Computed values

[DFT (PBEsol)] CaZnO2 (calcium zinc oxide) (Cmmm, #65): lowest zone-center optical phonon frequency (negative if imaginary) = 63.47 cm^-1, mean high-frequency relative permittivity = 3.808, isotropically averaged refractive index n(λ → ∞) = 1.952
[DFT (PBEsol)] Ti2N2O (Cmc21, #36): lowest zone-center optical phonon frequency (negative if imaginary) = 106.8 cm^-1, mean high-frequency relative permittivity = 6.026, isotropically averaged refractive index n(λ → ∞) = 2.455
[PET-OMAD-S (machine-learned potential)] BiSnSbTe4, 2D sheet, under an in-plane biaxial strain of +3%: lowest zone-center optical phonon frequency (negative if imaginary) = 27.90 cm^-1
[DFT (PBE)] Y2ScInN4 (C2/m), -1% biaxial strain in the (100) plane: lowest zone-center optical phonon frequency (negative if imaginary) = 107.8 cm^-1, mean high-frequency relative permittivity = 9.379, isotropically averaged refractive index n(λ → ∞) = 3.062
[MACE-MPA-0 (machine-learned potential)] TiVO4 (titanium vanadium oxide) (Pc, #7): lowest zone-center optical phonon frequency (negative if imaginary) = 61.63 cm^-1
[MACE-MPA-0 (machine-learned potential)] CdHgSe2 (cadmium mercury selenide) (P3m1, #156): lowest zone-center optical phonon frequency (negative if imaginary) = 28.63 cm^-1
[PET-OMat-S (machine-learned potential)] Ni3PtGe2Si2 (Pm, #6): lowest zone-center optical phonon frequency (negative if imaginary) = 95.35 cm^-1
[PET-MAD-S 1.6+D3(BJ) (machine-learned potential)] Hg2STe (P3m1, #156): lowest zone-center optical phonon frequency (negative if imaginary) = 21.15 cm^-1